Nb$_{2}$WTaO$_{8}$ (Pmmm); PBE; theoretical band gap 0.00 eV
Pb$_{2}$BiTaO$_{6}$ (Amm2), sheared by +1.12% between the [001] and [100] axes; LDA; theoretical band gap 1.32 eV
WPCl, ultrathin sheet, ε$_{biax}$ = +4% in plane; PBEsol; theoretical band gap 0.64 eV
Ge$_{4}$SnS$_{3}$Te$_{2}$ (I4mm); HSE06; theoretical band gap 0.00 eV
HfZrS$_{2}$Se$_{2}$ (P$\bar{3}$m1); HSE06@PBE; theoretical band gap 0.97 eV
B2NP (R3m); GW (G₀W₀@PBE); theoretical band gap 1.22 eV
gamma-AgI; GW (G₀W₀@PBE); theoretical band gap 2.33 eV; vs lab value: band gap = 2.8 eV (zincblende)
Ga$_{5}$As$_{3}$Sb$_{2}$ (Cm), biaxial ε$_{∥}$ = -3.6%, (001) plane; PBE0 (remark: doubtful: the step to a band edge, which was taken from another method's bands, may not hold here); theoretical band gap 1.56 eV; vs lab value: GaAs0.6Sb0.4 (alloy, F-43m): band gap = 0.95 eV (298 K, E0 transition; flash-evaporated films and bulk samples, optical measurement)
Ge$_{2}$SiN$_{4}$ (Cc), -1.5% biaxial strain parallel to (001), zero out-of-plane strain; PBE+D3; theoretical band gap 2.85 eV
B1 ZnO; GW (G₀W₀@PBE); theoretical band gap 1.82 eV; vs lab value: ZnO (phase not stated): band gap = 3.37 eV (intrinsic ZnO)
Mo$_{7}$W (Im$\bar{3}$m), under uniaxial strain of -1% in the [001] direction; PBEsol; theoretical band gap 0.00 eV
InGa$_{3}$Al$_{2}$Sb$_{6}$ (Cm), under uniaxial strain of -0.8% in the [010] direction; HSE06@PBE; theoretical band gap 0.83 eV